## zinc-blende BP in F-43m, no. 216, substitutional Br impurity at the P site (BrP), at the chemical-potential limit giving the lowest formation energy, Δμ(Br) = -1.08 eV, Δμ(P) = -0.7 eV (elemental references)
r2SCAN with HSE06 band edges results
remark: not checked against measurements
E<sub>f</sub>(q = +2, E<sub>F</sub> = E<sub>VBM</sub>): 3.90 eV
E<sub>f</sub>(q = +1, E<sub>F</sub> = E<sub>VBM</sub>): 4.77 eV
E<sub>f</sub>(q = 0, E<sub>F</sub> = E<sub>VBM</sub>): 6.26 eV
energy of defect formation with the Fermi level at the gap centre: 5.75 eV

## SiO<sub>2</sub>(101) (α-cristobalite, 4.9 single silanols/nm²), band of the symmetric C-H stretch of CH3 bonded to N (6 modes per cell) at the reacting site after the step O-H* + HfCp(NMe2)3 → O-Hf(NMe2)3* + CpH, supercell cross-section 1.6 nm²
r2SCAN+rVV10 results
remark: not checked against measurements; the product may have lower forms
IR intensity per cell with the field normal to the surface: 110 km/mol

## AlN, substitutional Ga impurity at the Al site neighboring a vacancy on the Al sublattice (GaAl–VAl), overall spin moment 1 μB when the defect charge is -2, 0 μB when it is -3, metastable arrangement when it is -2
HSE06 hybrid DFT results
remark: such energies were too low in their lab check
vertical emission energy for radiative electron capture at charge state -2: 1.95 eV
vertical defect-to-conduction-band transition energy, initial charge -3: 3.44 eV
vertical optical emission energy, defect to valence band, charge -3 before capture: 2.15 eV
vertical optical ionization energy, hole to the valence band, initial charge state -2: 3.64 eV

## Ru in P63/mmc, ordered alloy with Mn on 1 of 16 Ru sites, neutral Ru15Mn cell of symmetry P-6m2, in tension along [0001], other stresses relaxed
r2SCAN meta-GGA results
strain energy at 11.2% tensile strain: 207.8 meV per atom
strain energy at 12.5% tensile strain: 245.8 meV per atom
strain energy at 15% tensile strain: 314.7 meV per atom
strain energy at 17.5% tensile strain: 380.9 meV per atom

## a single Pt adatom at a B step (with a triangular microfacet) of Mg(0001)
DFT (PBEsol) results
remark: the same calculation in r2SCAN+rVV10 missed its lab check on barriers; the adatom is metastable, as it's lower once it enters or rearranges the surface
activation energy for adatom hopping on the upper terrace: 0.254 eV
energy barrier for hops parallel to the step, at its lower edge: 0.512 eV
energy barrier for an adatom at the upper step edge to hop down to the lower terrace: 0.716 eV
additional step-edge barrier for hopping down, taken as descent saddle energy minus terrace saddle energy: 0.462 eV

## P63mc AlN containing 1.3×10²¹ cm⁻³ of C_Al substitutional defects (2.78% of Al sites), q = 0 dopants in a periodic supercell, undoped-host r2SCAN lattice parameters, site symmetry C<sub>s</sub>, scalar-relativistic
HSE06 on r2SCAN geometries results
remark: not checked against measurements
calculated C p in-gap level position (majority spin, mean) relative to the valence band maximum: 2.80 eV
calculated majority-spin C p gap-level bottom above the VBM: 2.71 eV
calculated E<sub>top</sub> of the majority-spin C p gap level − E<sub>VBM</sub>: 2.86 eV
majority-spin C p gap-state occupancy: 100 %
C-projected weight of the majority-spin C p level within the bandgap: 50 %

## Ge (Fd-3m) with Cd on 1.56% of the Ge sites (6.8×10²⁰ cm⁻³), periodic array of neutral dopants, at the undoped r2SCAN lattice, no spin-orbit coupling, conduction band edge taken at L
TASK on r2SCAN geometries results
remark: not checked against measurements
shift of the valence band maximum on doping, referenced to the host atomic cores: 0.304 eV
unfolded spectral weight of the valence band maximum: 80 %
cadmium character of the valence band edge: 6.3 %
energy shift of the bottom of the conduction band on doping, with the cores of the host atoms lined up: 0.082 eV
conduction-band-edge spectral weight after doping: 93 %
fraction of the conduction band edge state on cadmium: 0.4 %

## IrAl (CsCl prototype), Σ3 (111)[1-10] symmetric tilt grain boundary, Co on Ir site, solute coverage of one atom per 0.62 nm²
RPBE results
remark: not checked against measurements; the fracture surfaces are metastable
Δ(2γ_int) per solute atom in the Rice-Wang model, solute at its most stable site on either fracture surface (negative = embrittling): -0.28 eV

## Si<sub>3</sub>N<sub>4</sub> on polar-face GaN, N atom (bonded to 4 Ga at 1.86 to 2.01 Å; 3.2 Å from the defect's centre; 6.0 Å into the GaN from the interface at the N face (000-1) of GaN) at an N vacancy (charge +3; 6.0 Å into the GaN from the interface at the N face (000-1) of GaN) in a stack
HSE06 hybrid DFT results
remark: one small model of the interface
ground-state N partial charge from intrinsic atomic orbitals: -0.84 e

## 2×1-reconstructed Si<sub>0.5</sub>Ge<sub>0.5</sub>(100) with one H on each dimer atom, modified by adding O at 6.5 per nm², recoil ejection of SiH from the surface, T = 0 K, supercell area 1.22 nm², outward normal recoil of the whole SiH species, with its Si atom 1.21 Å deeper than the topmost atom and 3 Si–O bonds to the surface
r2SCAN meta-GGA results
remark: not checked against measurements
frozen-fragment dissociation energy for loss of neutral SiH: 14.42 eV

## a-In-Zn-O (cation ratio In:Zn = 5:1), O atom (bonded to 4 In; 2.78 Å from the defect) at an O vacancy (charge 0; the missing O was bonded to 3 In; nearest metals In at 1.6 Å, In at 1.9 Å, In at 2.1 Å, In at 3.6 Å and In at 3.6 Å)
r2SCAN meta-GGA results
remark: not checked against measurements; a learned potential made the glass; with the core hole its sign may differ
initial-state contribution to the O 1s binding energy shift from the average over O atoms in the defect-free film: 0.66 eV
O 1s binding energy shift without final-state effects, relative to the same atom in the absence of the defect: 0.12 eV

## InF3(01-12), reaction In(CF3COO)2* + F* + CF3COOH(g) → In(CF3COO)3* + HF(g) at a top In atom (originally bonded to 6 F), 1.17 nm² cell
RPBE//r2SCAN+rVV10 results
remark: not checked against measurements; a state may be metastable
reaction energy ΔE for taking up the ligand: 1.50 eV

## bare Pt(111), ordered monolayer of the sulfonic acid C4H10O3S (R-SO3H → RSO3* + ½ H2, R = butyl), 4.28 molecules per nm², 2 per cell
rev-vdW-DF2 results
remark: not checked against measurements; includes a rearrangement of the surface
ΔE<sub>rxn</sub> per molecule (vs uncoated surface + gas, negative if favourable): -0.78 eV
monolayer formation energy per unit area from the uncoated surface and the gas (negative if favourable): -3.3 eV/nm²

## monoclinic ZrO<sub>2</sub>, substitutional Al impurity at the Zr site neighboring a substitutional Ta impurity at the Zr site (AlZr–TaZr), charge -1, spin 1/2, about C1 symmetry, nucleus: Al with 6 O at 1.86 to 2.12 Å, part of the defect, 3.77 Å from the atom with the most spin
HSE06 hybrid DFT results
e²qQ/h of ²⁷Al: -3.13 MHz
electric field gradient asymmetry parameter: 0.82
Voronoi atomic spin population ρ: 0.001 electrons

## InP(110) (clean surface), F atom (in F3S, which has no bond to the surface; bonded to S; F-S 1.53 Å) of reacted SF6 (split into F3S (with no bond to the surface), 2 × F (on In) and F (on P)), coverage = 0.68/nm2
HSE06 ΔSCF on r2SCAN+rVV10 geometries results
remark: its lab check passed, but had no case like this; other products may be lower; less sure, as electrons probably drifted into a level that the hole pulls down; a charge-transfer final state, so the main line may lie higher
F 1s core-level binding energy (CLBE, from the surface's pre-adsorption vacuum level, aligned to one measured peak): 693.42 eV

## GaAl<sub>7</sub>N<sub>8</sub> in Cm, no. 8, substitutional Pd impurity at the Al site (PdAl), atomically ordered alloy, substitution at the 2a Wyckoff site, 4 neighbouring N atoms, average site–N distance 1.90 Å
HSE06 hybrid DFT results
closest palladium–nitrogen distance, charge state +2: 1.96 Å
Pd off-site displacement, q = +2: 0.08 Å
closest palladium–nitrogen distance, charge state +1: 1.99 Å
Pd off-site displacement, q = +1: 0.05 Å
closest palladium–nitrogen distance, charge state 0: 2.08 Å
Pd off-site displacement, q = 0: 0.01 Å

## the third intermediate in the aqueous cleavage of the Si-N bond of SiF3-N(SiH3)2 (a cluster model of silicon nitride) by F⁻, 4 further explicit waters, etchant at 1 mol/L, associative path; at this point: adduct
B3LYP-D4/C-PCM results
Si–N_LG distance (LG: leaving group): 2.042 Å
Si-O bond length (entering group): 1.735 Å
angle of the new bond relative to the bond to the leaving group: 90 degrees

## earliest transition state on the aqueous HF reaction path that cleaves the Sn-N bond of the oxidised Sn nitride surface cluster SnF<sub>3</sub>-NHSn(OH)<sub>3</sub>, 3 further explicit waters, etchant at 1 mol/L, a path on which the metal first binds the new group; at this point: Sn-F forms and 2 H transfers
ωB97M-V/SMD//B3LYP-D4 results
Sn-N Wiberg bond order (bond to the leaving group): 0.52
IAO charge on the central Sn atom: 2.09 e
partial charge on the leaving nitrogen from intrinsic atomic orbital analysis: -0.95 e
WBI(Sn–F, forming): 0.04

## the reactant complex of the gas-phase oxidative addition Ni(CO)3 + H2S → NiH(SH)(CO)3, singlet
ωB97X-D3(BJ) results
S–H distance (bond broken in the reaction): 1.34 Å
MBO of the S–H bond that breaks in the reaction: 0.97
separation of the nickel and sulfur atoms between which the reaction forms a bond: 2.32 Å
Mayer bond order for the nickel–sulfur bond established in the course of the reaction: 0.46
separation of the nickel and hydrogen atoms between which the reaction forms a bond: 2.97 Å
Mayer bond order for the nickel–hydrogen bond established in the course of the reaction: 0.00

## rhombohedral LaAlO3 in R-3c, Li migration by the interstitial mechanism, path: the lowest for long-range travel, charge +1
DFT (PBEsol) results
remark: rough, as the host's stress is far from linear; depends on the cell's size; not checked against measurements
minimum eigenvalue of ΔP<sub>ij</sub> = P<sub>ij</sub>(saddle) − ⟨P<sub>ij</sub>(ground state)⟩, averaged over orientations, P being the elastic dipole tensor (positive for expansion): -8.1 eV
intermediate principal value of the saddle-point elastic dipole tensor relative to the orientation-averaged ground state (positive = expansive): -4.7 eV
maximum eigenvalue of the elastic dipole difference P<sub>saddle</sub> − ⟨P<sub>gs</sub>⟩, with ⟨ ⟩ the average over orientations (positive = expansive): 20.4 eV

## Ir(111), with a quarter layer of O in fcc hollows (2×2), Si atom (bonded to 3 H and N) of intact adsorbed SiH3(NMe2), coverage 0.98 per nm²
r2SCAN+rVV10 results
remark: at best metastable, as a reacted form is lower
smallest bond length d(Si–H): 1.47 Å
largest bonded Si–H distance: 1.49 Å
r(Si-N): 1.82 Å
height relative to the topmost heavy atom of the surface before adsorption: 2.0 Å

## F at the coincidence heterointerface formed by Ta-terminated trigonal Ta<sub>2</sub>N(0001) and Cu(111), A = 0.72 nm² per solute, coincidence lattice of 13:9 surface meshes, azimuthal rotation 13.9°, Ta<sub>2</sub>N strained by -1.2% and -1.2%
RPBE results
remark: the same calculation in r2SCAN missed its lab check; an idealized interface, with no sites tried inside the Ta2N; the conductor would break within itself first
effect of solute on work of separation, per solute atom, Rice-Wang (positive = cohesion-enhancing, negative = embrittling), Ta<sub>2</sub>N-side fracture surface carrying the solute: -2.55 eV

## La-doped, O-deficient tetragonal ZrO<sub>2</sub> (P42/nmc) with La on 6.25% of cation sites and compensating vacancies on 1.56% of O sites, on a (001) polar-phase template at 0% epitaxial strain, in its own energetically favored orientation, one Zr<sub>30</sub>La<sub>2</sub>O<sub>63</sub> quasirandom configuration
HSE06 on r2SCAN+rVV10 geometries results
remark: not checked against measurements
highest occupied level relative to that of the polar Pca2_1 film, aligned at the anions: -0.06 eV
CBO with respect to the polar Pca21 film, aligned at the anions: 0.54 eV

## Al–CH<sub>3</sub>CH(CH<sub>2</sub>)CH<sub>3</sub> bond scission in Al(CH<sub>3</sub>CH(CH<sub>2</sub>)CH<sub>3</sub>)(Me-amd)* yielding Al(Me-amd)* + CH<sub>3</sub>CH(CH<sub>2</sub>)CH<sub>3</sub>* on RuAl(110) with Al/Ru termination, Me-amd: N,N'-dimethylacetamidinate
harmonic transition-state theory on optB88-vdW//rev-vdW-DF2 results
remark: the same calculation in rev-vdW-DF2 missed its lab check on barriers
lg(k<sub>fwd</sub>/s⁻¹) at 200 °C: 9.1
lg(k<sub>fwd</sub>/s⁻¹) at 300 °C: 9.9
lg(k<sub>fwd</sub>/s⁻¹) at 400 °C: 10.4
log10 k<sub>b</sub> (s⁻¹ per site, unit coverages) at 300 °C: 9.8

## ZnO, substitutional Li impurity at the Zn site (LiZn), q = -1, C3v
RPBE at r2SCAN's lattice results
⟨d(Li–O)⟩ over 4 O neighbors of the defect Li: 1.927 Å

## one B adatom on a bare (001)-oriented surface of the tetragonal W<sub>2</sub>N polymorph with the β-Mo<sub>2</sub>N crystal structure
rev-vdW-DF2 results
remark: the adatom is metastable, as it's lower once it enters or rearranges the surface; the surface is metastable, as it has a lower form
nearest-neighbor W distance at the lowest-energy site: 2.17 Å
height above the topmost atom of the clean surface at the most stable adsorption site: 0.44 Å
Bader charge at the preferred adsorption site: -0.84 e
magnitude of the Hirshfeld atomic spin population N↑ − N↓ of the adatom at the minimum-energy site: 0.00 μB

## amorphous In-Zn oxide (In:Zn = 2:1), In atom (bonded to 6 O; 3.04 Å from the defect) at an O vacancy holding one H (charge -1; as H on metal; the missing O was bonded to 3 In; nearest metals In at 1.8 Å, In at 2.1 Å, In at 2.7 Å, In at 3.5 Å and In at 3.6 Å)
LAK on r2SCAN geometries results
remark: such values missed their lab check, which had only other elements; a learned potential made the glass; it may ionize in a larger cell; metals trap two of the electrons, and in HSE06 such forms are almost never as stable as charge +1
¹¹⁵In NMR quadrupolar coupling parameter C_Q: -242 MHz

## Re in P6<sub>3</sub>/mmc, no. 194, interstitial C (C<sub>i</sub>) diffusion, in the (001) plane, along the fastest direction, CH<sub>4</sub> and H<sub>2</sub> at 1 bar each, hypothetical dilute solid solution with no compound phases
RPBE + harmonic transition-state theory on rescaled r2SCAN geometries and vibrations results
remark: the same calculation in r2SCAN missed its lab check on diffusivities; beyond the dilute limit, so only a formal value
log₁₀ of the permeability Φ (atoms m⁻¹ s⁻¹) at 800 °C: 11.2

## an O vacancy with added H and F near the interface of monoclinic HfO2(001) on amorphous SiO2, 0.2 Å into the monoclinic HfO2 from interface 1
HISS results
remark: one site in one model; the same calculation in HSE06 missed its lab check
(0/-2) charge transition level above the VBM of monoclinic HfO<sub>2</sub>: 6.09 eV

## hydroxylated monoclinic HfO2(001), with 7.6 bridging OH per nm², band of the Hf-O stretch of OH bonded to two Hf (mixed with the antisymmetric Hf-O stretch of O bonded to three Hf; bend of OH bonded to two Hf; one mode per cell) at the reacting site before the step O-H* + (O)2HfCl2* → (O)3HfCl* + HCl (earlier: HfCl4 binds at O-H and loses Cl as HCl, then the grafted group loses Cl as HCl to another O-H; one surface proton had also moved), 1.1 nm² cell
DFT (PBEsol) results
remark: not checked against measurements; less sure, as it couples to atoms that were held
IR intensity per cell with the field normal to the surface: 17 km/mol

## InAl<sub>3</sub>As<sub>4</sub> in P-43m, no. 215, substitutional Li impurity at the In site (LiIn), ordered compound, μ<sub>i</sub> set to the pure elements
rev-vdW-DF2 with HSE06 band edges results
remark: not checked against measurements
energy of defect formation with the Fermi level at the gap centre: 0.29 eV
stable charge state q at midgap E<sub>F</sub>: -2 e

## a-In-Ga-O (cation ratio In:Ga = 2:1), O atom (bonded to 2 In and 2 Ga; 3.91 Å from the defect) at an O vacancy (charge +2; the missing O was bonded to 4 In; nearest metals In at 2.3 Å, In at 2.3 Å, In at 2.5 Å, In at 2.7 Å and Ga at 3.8 Å)
r2SCAN meta-GGA results
remark: such values missed their lab check; a learned potential made the glass
C_Q (e²qQ/h) of ¹⁷O: -3.40 MHz
quadrupolar asymmetry parameter η<sub>Q</sub>: 0.86